{"compound": "germanium nitride", "space_group": "I-43d, No. 220", "method": "r2SCAN meta-GGA", "relative energy E_rel (reference: P63/m structure) [meV atom⁻¹]": 56.97}